Task: estimate the DFT (r2SCAN) result for the (001) surface of CdO (space group Fm-3m) (11.8 Å film).
Answer: electron affinity 4.79 eV

Task: estimate the DFT (PBEsol) result for α-Ge$_{3}$N$_{4}$.
Answer: calculated widest gap near the Fermi level 2.237 eV and calculated gap between filled and empty levels 2.237 eV

Q: What does DFT (PBE) give for TaNbMo$_{3}$ (space group R3m, No. 160)?
A: The formation energy is -0.14 eV/atom.

Q: What does PBE+D3(BJ) give for HfZr$_{2}$S$_{6}$ (space group C2/m, No. 12)?
A: The lattice constant a is 13.05 Å, the lattice constant b is 3.623 Å, the lattice constant c is 8.487 Å and the β of the conventional cell is 103.6 °.

Task: estimate the DFT (r2SCAN) result for the $\mathrm{v_{Ba}}^{×}$ defect (site 1 of 2) in BaI$_{2}$ (space group P31m, No. 157) (cell size N$_{atoms}$ = 27).
Answer: net spin moment of the cell 2 μB and largest spin moment on one atom 0.185 μB

In experiments on bulk CdS (zincblende, F-43m), the band gap is 2.46 eV (300 K, direct).
Task: estimate the HSE06@PBE result for the (1 1 0) face of zinc-blende CdS (space group F$\bar{4}$3m, No. 216) (slab thickness = 4.2 Å).
Answer: calculated band gap 2.96 eV

Q: What does DFT (r2SCAN) give for the $\mathrm{B_{Si}}$ defect (site 2 of 6) in C$_{2}$Si$_{3}$ (space group Cm, No. 8) (doped with 4.17% boron)?
A: The density of states within about 0.4 eV of the Fermi level is 0.061 states/eV per atom.

Task: estimate the AM05 result for Sn$_{2}$Ge$_{3}$SiN$_{8}$ (space group Pm, No. 6).
Answer: formation energy -0.11 eV/atom